First-principles data

a substrate-free HfO$_{2}$ film with a thickness of 6 cation layers, cut parallel to the (001) plane of the polar Pca21 crystal (polar axis along c, under -1.5% biaxial strain, 1 OH⁻ adsorbed on the positive surface and 1 H⁺ on the negative surface per 25 Å² cell) was studied in PBEsol on r2SCAN+rVV10 geometries (remark: not checked against measurements; sensitive to the arrangement of H), where its vacuum level at the polarization's positive face minus that at its negative face equals -0.33 eV. Within r2SCAN+rVV10, a substrate-free ZrO$_{2}$ film with a thickness of 8 cation layers, cut parallel to the (101) plane of the polar Pca21 crystal (polarized along c, with F⁻ and H⁺ adsorbed on the positive and negative surfaces respectively, each at a coverage of 1 per 37 Å²) (remark: not checked against measurements; sensitive to the arrangement of H) is found to have a vacuum level at the polarization's positive face minus that at its negative face of 0.66 eV and a change in ionisation energy from the bare film (from the bulk band edge, mean of both faces) of -0.26 eV. Within r2SCAN+rVV10, a substrate-free Hf$_{0.5}$Zr$_{0.5}$O$_{2}$ film with a thickness of 2 cation layers, cut parallel to the (100) plane of the polar Pca21 crystal (2 H$_{2}$O adsorbed for every 26 Å² of each face, alternately stacked Hf and Zr planes, polar direction parallel to c) (remark: not checked against measurements; sensitive to the arrangement of H) is found to have a vacuum level at the polarization's positive face minus that at its negative face of -0.17 eV.